Calculated properties

Formula, Space group, Case, Theory, Remark, Formation energy [eV], experimental value
NbW2MoSe8, Pmm2, "neutral Se-on-W antisite (site 1 of 2), 24-atom cell, from the pure elements", SevenNet-0 (machine-learned potential), doubtful: it includes the strain energy of another functional's geometry, 3.91, -
HfZrSe4, R-3m, "neutral Zr vacancy, 24-atom cell, from the pure elements", PET-OMat-S (machine-learned potential), -, 1.71, -
zinc blende ZnS, "F-43m, No. 216", "neutral antisite sulfur on the zinc sublattice, 32-atom supercell, Zn-rich conditions", PET-MAD-S 1.6 (machine-learned potential), -, 6.72, -
hexagonal rubidium magnesium fluoride, -, "neutral fluorine vacancy (site 2 of 2), 30-atom supercell, elemental reference states", GGA-PBEsol, -, 6.81, -
ζ-Fe2N-type tungsten semicarbide, -, "neutral nitrogen interstitial, 24-atom supercell, W-rich conditions", GGA-PBE, -, 1.44, -
gallium(II) selenide, -, "neutral gallium vacancy in a sheet, 64-atom supercell, Ga-rich conditions", GGA-PBE, -, 2.60, -
Mo4SSe3Te4, Pm, "neutral Se vacancy (site 1 of 3), 24-atom cell, from the pure elements", DFT-LDA, -, 3.45, -
cubic trichromium silicide, "Pm-3n, No. 223", "neutral silicon vacancy, 32-atom supercell, Si-rich conditions", MACE-MPA-0 (machine-learned potential), -, 4.05, -
bcc iron, -, "neutral single vacancy, 32-atom supercell, elemental reference states", MACE-MPA-0 (machine-learned potential), -, 2.20, "Fe (α, Im-3m): vacancy formation energy = 1.6 eV (ferromagnetic)"
rhombohedral Sb2 Sn1 Te4, "R-3m, No. 166", "neutral tin interstitial, 28-atom supercell, elemental reference states", MACE-MPA-0 (machine-learned potential), doubtful: it includes the strain energy of another functional's geometry, 1.22, -
monoclinic Al1 Ga1 In2 Sb4, "Pm, No. 6", "neutral antisite aluminum on the gallium sublattice, 32-atom supercell, elemental reference states", MACE-MPA-0 (machine-learned potential), -, 0.00, -
monoclinic ordered Hg0.4Zn0.6S, "Cm, No. 8", "neutral mercury vacancy (site 1 of 2), 30-atom supercell, elemental reference states", DFT-LDA, doubtful: it includes the strain energy of another functional's geometry, 2.17, -
InAl3N3P, Cm, "neutral N interstitial, 24-atom cell, from the pure elements", PET-MAD-S 1.6 (machine-learned potential), -, 1.36, -
monoclinic As1 Nb1 P1, "C2/m, No. 12", "neutral antisite niobium on the phosphorus sublattice, 36-atom supercell, elemental reference states", r2SCAN meta-GGA, doubtful: it includes the strain energy of another functional's geometry, 2.07, -
monoclinic Pd1 Pt1 Se4, "P21/c, No. 14", "neutral palladium vacancy, 24-atom supercell, elemental reference states", GGA-PBEsol, -, 1.55, -
trigonal ordered MoS1.5Se0.5, "P-3m1, No. 164", "neutral molybdenum vacancy (next to 3 S and 3 Se), 36-atom supercell, elemental reference states", PBE+D3(BJ), -, 5.75, -
trigonal Mg1 O6 Zn5, "P31m, No. 157", "neutral zinc vacancy (site 1 of 2), 36-atom supercell, elemental reference states", GGA-PBE, -, 5.40, -
monoclinic C1 N4 Ti5, "C2/m, No. 12", "neutral titanium vacancy (next to 6 N), 30-atom supercell, elemental reference states", DFT-LDA, -, 4.38, -
TiNi5, F-43m, "neutral Ni vacancy (6-fold site), 24-atom cell, Ni-rich", PET-OMat-S (machine-learned potential), -, 1.25, -
monoclinic In3 N7 Sc4, "C2/m, No. 12", "neutral nitrogen vacancy (site 1 of 4), 42-atom supercell, elemental reference states", GGA-PBE, -, 3.27, -
tetragonal Ag1 Na1 Se1, "P4/nmm, No. 129", "neutral lithium interstitial, 24-atom supercell, elemental reference states", GGA-PBEsol, doubtful: it includes the strain energy of another functional's geometry, 0.45, -
triclinic Bi1 Sb3 Se2 Te4, "P1, No. 1", "neutral antisite bismuth on the antimony sublattice (site 2 of 3), 30-atom supercell, elemental reference states", PBE+D3(BJ), -, -0.26, -
KCu3O2, R-3m, "neutral O vacancy, 24-atom cell, from the pure elements", MACE-MPA-0 (machine-learned potential), -, 3.53, -
monoclinic ordered Ge0.1Si0.9, "Cm, No. 8", "neutral silicon vacancy (site 8 of 9), 30-atom supercell, Ge-rich conditions", SevenNet-0 (machine-learned potential), -, 2.24, -
spinel magnesium scandium sulfide, -, "neutral sulfur vacancy, 28-atom supercell, elemental reference states", GGA-PBEsol, -, 4.13, -
LiGdSe2, R-3m, "neutral Li vacancy, 28-atom cell, from the pure elements", PET-OMat-S (machine-learned potential), -, 2.64, -
orthorhombic titania, "C2221, No. 20", "neutral titanium vacancy, 36-atom supercell, O-rich conditions", r2SCAN meta-GGA, -, 6.03, -
monoclinic germanium monotelluride, "Cm, No. 8", "neutral antisite germanium on the tellurium sublattice, 32-atom supercell at -1.6% equibiaxial strain parallel to (10-10), Ge-rich growth conditions", PW91, doubtful: it includes the strain energy of another functional's geometry, 0.95, -
orthorhombic B2 Fe1 Ni1, "Pmn21, No. 31", "neutral boron vacancy (next to 2 B, 3 Fe and 4 Ni), 32-atom supercell, elemental reference states", GGA-PBE, -, 0.93, -
Ge2STe, Cm, "neutral S-on-Ge antisite (next to 2 S and 1 Te), 36-atom cell, from the pure elements", PET-MAD-S 1.6 (machine-learned potential), -, 0.65, -
Hf2SSe2Te, P3m1, "neutral Hf vacancy (next to 3 Se and 3 Te), 24-atom cell, from the pure elements", DFT-LDA, doubtful: it includes the strain energy of another functional's geometry, 4.71, -
triclinic S1 Sb4 Se3 Te2, "P1, No. 1", "neutral antisite tellurium on the selenium sublattice (site 1 of 3), 30-atom supercell, elemental reference states", optB88-vdW, -, 0.28, -